Within DD-r2SCAN, a defect pair of carbon-site nitrogen and a vacant carbon site in 4H-SiC [P6_3mc, no. 186] (on the hexagonal site of C and the quasi-cubic site of C, net spin 0 μB at charge +1 and 1 μB at charge 0, in a metastable form at charge 0) (remark: a lower electronic state was found; such values missed their lab check) is found to have a structural relaxation energy of the q = +1 state from the atomic positions of the q = 0 state of 0.73 eV, a S (q = +1, from the q = 0 geometry) of 20, an effective vibrational quantum ħΩ at charge +1 along the generalized coordinate Q between charge states +1 and 0 of 33 meV, a structural relaxation energy of the q = 0 state from the atomic positions of the q = +1 state of 0.61 eV, a S (q = 0, from the q = +1 geometry) of 18 and an effective vibrational quantum ħΩ at charge 0 along the generalized coordinate Q between charge states +1 and 0 of 30 meV.
A defect pair of oxygen-site fluorine and a fluorine interstitial defect in ZnGaInO4 [P2/m, no. 10] (with its cations ordered, on the O site with 2 Ga + 2 Zn neighbours at a mean 1.99 Å, net spin 1 μB at charge +1 and 0 μB at charge 0) was studied in DFT-HSE06 (remark: from an extrapolated curve; such values missed their lab check), where its structural relaxation energy of the q = +1 state from the atomic positions of the q = 0 state equals 1.00 eV and its S (q = +1, from the q = 0 geometry) equals 37.